{"compound": "VSe", "space_group": "P6_3/mmc", "system": "-1% [0001] uniaxial strain", "method": "WC", "remark": "not the ground state", "calculated band gap [eV]": 0.00}
{"compound": "Li2HgSnTe4", "space_group": "I-42m", "method": "DFT (r2SCAN)", "remark": "without LO-TO splitting", "highest zone-center phonon [cm-1]": 328}
{"compound": "Cu2NiCo", "space_group": "P4/mmm", "method": "r2SCAN-L", "formation energy [eV/atom]": 0.15}
{"compound": "Sr3Ti2HfO9", "space_group": "P-3m1", "method": "r2SCAN+D3(BJ)-ATM", "formation energy [eV/atom]": -3.55}
{"compound": "V3Mo3Al2C4", "space_group": "P3m1", "method": "MS1", "remark": "doubtful: it includes the strain energy of another functional's geometry", "formation energy [eV/atom]": -0.21}
{"compound": "L12 Fe3Pt", "system": "under biaxial strain of -2.4% in the (110) plane", "measured": "unstrained Fe3Pt (Cu3Au (L1_2) type, ordered, Pm-3m): saturation moment per atom = 2.2 μB (extrapolated to 0 K, magnetization)", "method": "DFT (r2SCAN)", "magnetic moment [μB/atom]": 2.32}
{"compound": "InAu2Bi", "space_group": "Pm", "system": "at 8 gigapascals", "method": "AM05", "density of states within about 0.2 eV of the Fermi level [states/eV per atom]": 0.359, "mean Fermi velocity [10⁵ m/s]": 10.07}
{"compound": "Zn3PdAg", "space_group": "C2/c", "system": "at 2.5 gigapascals", "method": "PET-OMAD-S (machine-learned potential)", "remark": "without LO-TO splitting", "highest zone-center phonon [cm-1]": 229}